DFT results

formula	symmetry	method	remark	result
cubic AlNiMnTi	F-43m, No. 216	PBEsol	-	c44 104.8 GPa; ν (Hill average) 0.268; longitudinal wave velocity of the polycrystalline aggregate 7.146 km s⁻¹; transverse elastic wave velocity in the polycrystal 4.022 km s⁻¹; Debye temperature (elastic) 577.9 K
hexagonal Al₃PtY₃Si₂	P-62m, No. 189	SevenNet-0 (machine-learned potential)	-	c44 31.89 GPa; ν (Hill average) 0.371; longitudinal wave velocity of the polycrystalline aggregate 4.564 km s⁻¹; transverse elastic wave velocity in the polycrystal 2.064 km s⁻¹; Debye temperature (elastic) 257.0 K
Cd2Zn3Te5	I-4m2	MACE-MPA-0 (machine-learned potential)	-	c44 22.07 GPa; ν (Hill average) 0.327; longitudinal wave velocity of the polycrystalline aggregate 3.376 km s⁻¹; transverse elastic wave velocity in the polycrystal 1.711 km s⁻¹; Debye temperature (elastic) 179.0 K
CuGeP2	I-42d	PET-OMAD-S (machine-learned potential)	-	c44 27.95 GPa; ν (Hill average) 0.398
cubic RuTiLiSb	F-43m, No. 216	optPBE-vdW	-	c44 77.81 GPa; ν (Hill average) 0.308; longitudinal wave velocity of the polycrystalline aggregate 5.380 km s⁻¹; transverse elastic wave velocity in the polycrystal 2.835 km s⁻¹; Debye temperature (elastic) 377.8 K
hexagonal NiFeAs	P-62m, No. 189	SevenNet-0 (machine-learned potential)	not the ground state	c44 8.33 GPa; ν (Hill average) 0.431; longitudinal wave velocity of the polycrystalline aggregate 3.995 km s⁻¹; transverse elastic wave velocity in the polycrystal 1.388 km s⁻¹; Debye temperature (elastic) 202.5 K
BeHg2Zn2Te5	R3m	PET-MAD-S 1.6 (machine-learned potential)	-	c44 18.30 GPa; ν (Hill average) 0.307; longitudinal wave velocity of the polycrystalline aggregate 3.285 km s⁻¹; transverse elastic wave velocity in the polycrystal 1.732 km s⁻¹; Debye temperature (elastic) 185.5 K
trigonal ordered PtS₀.₇₅Se₀.₇₅Te₀.₅	P3m1, No. 156	rVV10	-	c44 11.77 GPa; ν (Hill average) 0.298
NaBeSb	P-6m2	LDA	-	c44 5.96 GPa; ν (Hill average) 0.275
rhombohedral AlGa₃BAs₅	R3m, No. 160	GFN1-xTB (tight binding)	-	c44 27.47 GPa; ν (Hill average) 0.310; Vickers hardness predicted by an empirical model 4.668 GPa; longitudinal wave velocity of the polycrystalline aggregate 4.812 km s⁻¹; transverse elastic wave velocity in the polycrystal 2.526 km s⁻¹; Debye temperature (elastic) 303.4 K
TaRe2MoP4	P3m1	PET-OMAD-S (machine-learned potential)	-	c44 158.9 GPa; ν (Hill average) 0.331; longitudinal wave velocity of the polycrystalline aggregate 5.612 km s⁻¹; transverse elastic wave velocity in the polycrystal 2.818 km s⁻¹; Debye temperature (elastic) 387.4 K
Ga4Al2Sb3As3	P-4m2	PBEsol	-	c44 42.60 GPa; ν (Hill average) 0.259; Vickers hardness predicted by an empirical model 5.154 GPa; longitudinal wave velocity of the polycrystalline aggregate 4.597 km s⁻¹; transverse elastic wave velocity in the polycrystal 2.623 km s⁻¹; Debye temperature (elastic) 293.9 K